Simulation summary

GaInZnS<sub>4</sub> in I-4, tetragonal | r²SCAN | volume 23 A^3/atom
LiNbO3-type TiMnO<sub>3</sub> | r2SCAN+U | shear modulus μ 76 GPa | Young's modulus E 198 GPa
AgGaS<sub>2</sub>O<sub>8</sub> in C2/m, monoclinic | r²SCAN | ε<sub>∞</sub> (r2SCAN) 2.71
Mn<sub>3</sub>NiMgO<sub>8</sub> in R-3m, rhombohedral | Boltzmann equation in the hybrid HSE06 (remark: without scattering by spins) | lattice thermal conductivity anisotropy κ<sub>max</sub>/κ<sub>min</sub> at 300 K (HSE06) 2.31 | HSE06 lattice thermal conductivity along the least conductive direction at 300 K 9.01 W/m·K | orientationally averaged κ<sub>ph</sub> at T = 300 K from the BTE with HSE06 force constants 16.86 W/m·K
SnMg<sub>3</sub>O in Pm-3m, cubic, (211) slab | r²SCAN | ionisation energy 3.5 eV
A15-type V<sub>3</sub>Ge, (210) slab | r²SCAN | work function Φ 4.2 eV
Ca<sub>3</sub>LiTe<sub>4</sub> in Pm-3m, cubic, (310) slab | r2SCAN+rVV10 | surface energy 0.5 J m⁻²
Cu<sub>7</sub>Ni in Fm-3m, cubic | r²SCAN | net spin moment 0.0 μB/atom